Simulation summary

ωB97M-V/C-PCM//B3LYP-D4 gives the H2O2-induced oxidation in water of the Al–Sb linkage in an Al(OH)2(H2O)–SbH2 cluster representing AlSb (3 further explicit waters, etchant at 1 mol/L, multistep oxidation) (remark: this method missed its lab check; the metal has fewer neighbors than in many solids, so may react far more easily than its film; the metal may hold too few waters; ωB97M-V's barriers on metals are below measured ones) a Gibbs free energy barrier at 25 °C (largest rise from the reactants or any preceding minimum) of 40.4 kJ mol⁻¹ and a log10 k (Eyring, per bond, k in s⁻¹, 25 °C, 1 M etchant) of 5.7.
PBE0-D3(BJ)/SMD//B3LYP-D4 gives the cleavage of the Si–O bond by aqueous HF2⁻ in the SiF3-OSiH3 cluster model of SiO2 (2 further explicit waters, etchant at 1 mol/L, associative path) (remark: this method missed its lab check; rough, as its top isn't a saddle) a Gibbs free energy barrier at 25 °C (largest rise from the reactants or any preceding minimum) of 30.4 kJ mol⁻¹ and a log10 k (Eyring, per bond, k in s⁻¹, 25 °C, 1 M etchant) of 7.5.
r2SCAN-D4/SMD//B3LYP-D4 gives the breaking of the silicon-silicon bond in Si(OH)3-SiF3 (a molecular model of silicon) by the F⁻ ion in water (3 further explicit waters, etchant at 1 mol/L, associative path) (remark: this method missed its lab check) a Gibbs free energy barrier at 25 °C (largest rise from the reactants or any preceding minimum) of 25.5 kJ mol⁻¹ and a log10 k (Eyring, per bond, k in s⁻¹, 25 °C, 1 M etchant) of 8.3.
ωB97M-V/SMD//B3LYP-D4 gives the scission by aqueous HF2⁻ of the W–N bond in a WO2(OH)-NHWO2OH cluster modeling the oxidized surface of tungsten nitride (3 further explicit waters, etchant at 1 mol/L, a path on which the metal first binds the new group) (remark: this method missed its lab check; the metal has fewer neighbors than in many solids, so may react far more easily than its film; the metal may hold too few waters; ωB97M-V's barriers on metals are below measured ones; forms with a further bridge, which can be much lower, were left out) a Gibbs free energy barrier at 25 °C (largest rise from the reactants or any preceding minimum) of 32.2 kJ mol⁻¹ and a log10 k (Eyring, per bond, k in s⁻¹, 25 °C, 1 M etchant) of 7.2.
PBE0-D3(BJ)/SMD//B3LYP-D4 predicts that the cleavage of the Ge–O bond by aqueous HF2⁻ in the GeH(SiH3)2-OH cluster model of SiGe (3 further explicit waters, etchant at 1 mol/L, associative path) (remark: this method missed its lab check) has a Gibbs free energy barrier at 25 °C (largest rise from the reactants or any preceding minimum) of 49.6 kJ mol⁻¹ and a log10 k (Eyring, per bond, k in s⁻¹, 25 °C, 1 M etchant) of 4.1.
ωB97M-V/SMD//B3LYP-D4 predicts that the aqueous oxidation of the Si-H bond of SiH2(CH3)-H (a cluster model of hydrogen-rich SiC or SiCO) by H2O2 (3 further explicit waters, etchant at 1 mol/L, one-step oxidation) (remark: this method missed its lab check) has a Gibbs free energy barrier at 25 °C (largest rise from the reactants or any preceding minimum) of 143.8 kJ mol⁻¹, a log10 k (Eyring, per bond, k in s⁻¹, 25 °C, 1 M etchant) of -12.4 and a log_10 of the second-order transition-state theory rate constant per bond in M⁻¹ s⁻¹ (25 °C, dilute limit) of -12.4.
ωB97M-V/C-PCM//B3LYP-D4 gives the aqueous cleavage of the V-O bond of VO(OH)2-OVO(OH)2 (a cluster model of V2O5) by HF (3 further explicit waters, etchant at 1 mol/L, an alternative to the lowest path found, a path on which the metal first binds the new group) (remark: this method missed its lab check; the metal has fewer neighbors than in many solids, so may react far more easily than its film; the metal may hold too few waters; ωB97M-V's barriers on metals are below measured ones; forms with a further bridge, which can be much lower, were left out) a Gibbs free energy barrier at 25 °C (largest rise from the reactants or any preceding minimum) of 73.7 kJ mol⁻¹.
r2SCAN-D4/SMD//B3LYP-D4 predicts that the aqueous cleavage of the Si-N bond of SiF3-N(CH3)2 (a cluster model of SiCN) by HF (3 further explicit waters, etchant at 1 mol/L, associative path) (remark: this method missed its lab check; rough, as its top isn't a saddle; ωB97M-V's Si-N barriers are far below those from measured etch rates) has a Gibbs free energy barrier at 25 °C (largest rise from the reactants or any preceding minimum) of 56.1 kJ mol⁻¹ and a log10 k (Eyring, per bond, k in s⁻¹, 25 °C, 1 M etchant) of 3.0.
DLPNO-CCSD(T)/CBS//B3LYP-D4 plus ωB97M-V/SMD solvation gives HF together with H3O⁺ cleaving the Si–H bond of Si(SiH3)2(OH)–H in water, a silicon cluster model (3 further explicit waters, etchant at 1 mol/L, its parts already together, associative path) (remark: this method missed its lab check) a Gibbs free energy barrier at 25 °C (largest rise from the reactants or any preceding minimum) of 74.6 kJ mol⁻¹ and a log10 of the per-bond transition state theory rate in s⁻¹ at 25 °C with 1 M preformed etchant complex of -0.3.
r2SCAN-D4/SMD//B3LYP-D4 gives the aqueous cleavage of the Si-H bond of Si(OH)3-H by NH2O⁻ (3 further explicit waters, etchant at 1 mol/L, an alternative to the lowest path found, associative path) (remark: this method missed its lab check) a Gibbs free energy barrier at 25 °C (largest rise from the reactants or any preceding minimum) of 68.0 kJ mol⁻¹.
ωB97M-V/SMD//B3LYP-D4 predicts that silicon nitride Si-N scission by HF2⁻ with NH4⁺ (aqueous, cluster model Si(NHSiH3)2(NH2)-NH2) (3 further explicit waters, etchant at 1 mol/L, its parts already together, an alternative to the lowest path found, associative path) (remark: this method missed its lab check; ωB97M-V's Si-N barriers are far below those from measured etch rates) has a Gibbs free energy barrier at 25 °C (largest rise from the reactants or any preceding minimum) of 25.0 kJ mol⁻¹.
LC-ωPBE-D3(BJ)/SMD//B3LYP-D4 predicts that the H2O2-induced oxidation in water of the In–P linkage in an In(OH)2(H2O)–PH2 cluster representing InP (1 further explicit water, etchant at 1 mol/L, an alternative to the lowest path found, multistep oxidation) (remark: this method missed its lab check; the metal has fewer neighbors than in many solids, so may react far more easily than its film; the metal may hold too few waters; ωB97M-V's barriers on metals are below measured ones) has a Gibbs free energy barrier at 25 °C (largest rise from the reactants or any preceding minimum) of 150.0 kJ mol⁻¹.
ωB97M-V/C-PCM//B3LYP-D4 predicts that the Si-Si bond of Si(OH)-Si at a corner of an H-terminated ten-atom silicon cluster (a (111) surface model), oxidized by H2O2 in the presence of HF in water (3 further explicit waters, etchant at 1 mol/L, its parts already together, an alternative to the lowest path found, multistep oxidation) (remark: this method missed its lab check) has a Gibbs free energy barrier at 25 °C (largest rise from the reactants or any preceding minimum) of 114.1 kJ mol⁻¹.
DLPNO-CCSD(T)/CBS//B3LYP-D4 plus ωB97M-V/SMD solvation predicts that the aqueous hydrolysis of the silicon model compound Si(SiH3)(OH)2-SiH3 at the Si-Si bond (1 further explicit water, in pure water, associative path) (remark: this method missed its lab check) has a Gibbs free energy barrier at 25 °C (largest rise from the reactants or any preceding minimum) of 126.3 kJ mol⁻¹ and a log10 k (Eyring, per bond, k in s⁻¹, 25 °C, pure water) of -9.3.
r2SCAN-D4/SMD//B3LYP-D4 gives wet-chemical scission of the titanium silicate model compound SiF3–OTi(OH)3 at its Si–O linkage by F⁻ in aqueous medium (3 further explicit waters, etchant at 1 mol/L, an alternative to the lowest path found, associative path) (remark: this method missed its lab check; the metal has fewer neighbors than in many solids, so may react far more easily than its film; the metal may hold too few waters; forms with a further bridge, which can be much lower, were left out) a Gibbs free energy barrier at 25 °C (largest rise from the reactants or any preceding minimum) of 45.6 kJ mol⁻¹.
ωB97M-V/C-PCM//B3LYP-D4 predicts that the H2O2-induced oxidation in water of the Al–P linkage in an Al(OH)2(H2O)–PH2 cluster representing AlP (3 further explicit waters, etchant at 1 mol/L, an alternative to the lowest path found, multistep oxidation) (remark: this method missed its lab check; probably too high, as this functional overestimates saddles with a long O-O bond; the metal has fewer neighbors than in many solids, so may react far more easily than its film; the metal may hold too few waters; ωB97M-V's barriers on metals are below measured ones) has a Gibbs free energy barrier at 25 °C (largest rise from the reactants or any preceding minimum) of 74.4 kJ mol⁻¹.
ωB97M-V/C-PCM//B3LYP-D4 gives the aqueous oxidation of the Si-H bond of Si(CH3)3-H (a cluster model of hydrogen-rich SiC or SiCO) by peracetic acid (3 further explicit waters, etchant at 1 mol/L, one-step oxidation) (remark: this method missed its lab check; B3LYP-D4 and ωB97M-V disagree, so the saddle may be misplaced; probably too high, as this functional overestimates saddles with a long O-O bond) a Gibbs free energy barrier at 25 °C (largest rise from the reactants or any preceding minimum) of 135.4 kJ mol⁻¹ and a log10 k (Eyring, per bond, k in s⁻¹, 25 °C, 1 M etchant) of -10.9.
ωB97M-V/SMD//B3LYP-D4 predicts that the oxidative attack of HO2⁻ on the Si–Si bond of the SiH2(OH)–SiF3 cluster model of Si in water (3 further explicit waters, etchant at 1 mol/L, an alternative to the lowest path found, multistep oxidation) (remark: this method missed its lab check) has a Gibbs free energy barrier at 25 °C (largest rise from the reactants or any preceding minimum) of 69.7 kJ mol⁻¹.
r2SCAN-D4/SMD//B3LYP-D4 gives Al–O bond cleavage in Al(OH)F(H2O)-OAl(OH)2(H2O) (a cluster model of Al2O3) by H2O2 in aqueous solution with the reagent's O–O bond left intact (3 further explicit waters, etchant at 1 mol/L, a path on which the metal first binds the new group) (remark: this method missed its lab check; the metal has fewer neighbors than in many solids, so may react far more easily than its film; the metal may hold too few waters; ωB97M-V's barriers on metals are below measured ones; forms with a further bridge, which can be much lower, were left out) a Gibbs free energy barrier at 25 °C (largest rise from the reactants or any preceding minimum) of 45.2 kJ mol⁻¹ and a log10 k (Eyring, per bond, k in s⁻¹, 25 °C, 1 M etchant) of 4.9.
ωB97M-V/C-PCM//B3LYP-D4 gives Ge-Si bond breaking by HF(aq) in SiGe modeled as a Ge(SiH3)(OH)2-SiH3 cluster (2 further explicit waters, etchant at 1 mol/L, an alternative to the lowest path found, direct path with no adduct) (remark: this method missed its lab check; ωB97M-V's barriers for Ge and SiGe are far above those from measured etch rates) a Gibbs free energy barrier at 25 °C (largest rise from the reactants or any preceding minimum) of 172.1 kJ mol⁻¹.
r2SCAN-D4/SMD//B3LYP-D4 gives the aqueous wet-etch step cleaving the Ti-N bond of Ti(OH)3-NH2 with HO2⁻ as an intact O-O-bonded species, Ti(OH)3-NH2 representing the oxidised surface of Ti nitride (3 further explicit waters, etchant at 1 mol/L, a path on which the metal first binds the new group) (remark: this method missed its lab check; the metal has fewer neighbors than in many solids, so may react far more easily than its film; the metal may hold too few waters; ωB97M-V's barriers on metals are below measured ones) a Gibbs free energy barrier at 25 °C (largest rise from the reactants or any preceding minimum) of 16.6 kJ mol⁻¹ and a log10 k (Eyring, per bond, k in s⁻¹, 25 °C, 1 M etchant) of 9.9.
DLPNO-CCSD(T)/CBS//B3LYP-D4 plus ωB97M-V/SMD solvation predicts that the aqueous cleavage of the Si-C bond of SiF3-CH2SiH3 (a cluster model of SiC or SiCO) by NH2O⁻ (3 further explicit waters, etchant at 1 mol/L, associative path) (remark: this method missed its lab check) has a Gibbs free energy barrier at 25 °C (largest rise from the reactants or any preceding minimum, including off-path minima) of 139.2 kJ mol⁻¹ and a log10 k (Eyring, per bond, k in s⁻¹, 25 °C, 1 M etchant) of -11.6.
DLPNO-CCSD(T)/CBS//B3LYP-D4 plus ωB97M-V/SMD solvation predicts that the aqueous cleavage of the Si-H bond of SiH2(OH)-H by water (3 further explicit waters, in pure water, an alternative to the lowest path found, direct path with no adduct) (remark: this method missed its lab check) has a Gibbs free energy barrier at 25 °C (largest rise from the reactants or any preceding minimum) of 121.0 kJ mol⁻¹.
PBE0-D3(BJ)/SMD//B3LYP-D4 gives the cleavage of the Ge-H bond of GeH(SiH3)2-H (a cluster model of SiGe) by HF with H3O⁺ in aqueous solution (3 further explicit waters, etchant at 1 mol/L, its parts already together, direct path with no adduct) (remark: this method missed its lab check; ωB97M-V's barriers for Ge and SiGe are far above those from measured etch rates) a Gibbs free energy barrier at 25 °C (largest rise from the reactants or any preceding minimum) of 134.9 kJ mol⁻¹ and a log10 of the per-bond transition state theory rate in s⁻¹ at 25 °C with 1 M preformed etchant complex of -10.8.